First-principles data

| Formula | Space group | Method | Result |
|---|---|---|---|
| ZrNb3Mn8 | Cm, monoclinic | r2SCAN meta-GGA | Zr 4d partial density of states at the Fermi level per eV per Zr atom 0.76; Nb 4d partial density of states at the Fermi level per eV per Nb atom 0.91; Mn 3d partial density of states at the Fermi level per eV per Mn atom 0.53 |
| Sc4FeCu3 | P4/mmm, tetragonal | r2SCAN meta-GGA | Sc 3d partial density of states at the Fermi level per eV per Sc atom 0.80; Fe 3d partial density of states at the Fermi level per eV per Fe atom 1.77; Cu 3d partial density of states at the Fermi level per eV per Cu atom 0.11 |
| Ti2V11 | R-3m, rhombohedral | r2SCAN meta-GGA | Ti 3d partial density of states at the Fermi level per eV per Ti atom 1.06; V 3d partial density of states at the Fermi level per eV per V atom 0.87 |
| Nb2Ni9Al | P4/mmm, tetragonal | r2SCAN meta-GGA | Nb 4d partial density of states at the Fermi level per eV per Nb atom 1.41; Ni 3d partial density of states at the Fermi level per eV per Ni atom 0.46; Al 3p partial density of states at the Fermi level per eV per Al atom 0.58 |
| La2PdAu3Zn4 | P-4m2, tetragonal | r2SCAN meta-GGA | La 5d partial density of states at the Fermi level per eV per La atom 1.28; La 4f partial density of states at the Fermi level per eV per La atom 0.15; Pd 4d partial density of states at the Fermi level per eV per Pd atom 0.17; Au 5d partial density of states at the Fermi level per eV per Au atom 0.070; Zn 3d partial density of states at the Fermi level per eV per Zn atom 0.009 |
| Ag3MnCl2F6 | C2/m, monoclinic | r2SCAN+U | Ag 4d partial density of states at the Fermi level per eV per Ag atom 0.64; Mn 3d partial density of states at the Fermi level per eV per Mn atom 0.040; Cl 3p partial density of states at the Fermi level per eV per Cl atom 0.66; F 2p partial density of states at the Fermi level per eV per F atom 0.053 |
| MoIr2 | Pnma, orthorhombic | r2SCAN meta-GGA | Mo 4d partial density of states at the Fermi level per eV per Mo atom 0.41; Ir 5d partial density of states at the Fermi level per eV per Ir atom 0.32 |
| Zr6SnSb2 | P-62m | r2SCAN meta-GGA | Zr 4d partial density of states at the Fermi level per eV per Zr atom 0.36; Sn 5s partial density of states at the Fermi level per eV per Sn atom 0.004; Sn 5p partial density of states at the Fermi level per eV per Sn atom 0.036; Sb 5s partial density of states at the Fermi level per eV per Sb atom 0.002; Sb 5p partial density of states at the Fermi level per eV per Sb atom 0.039 |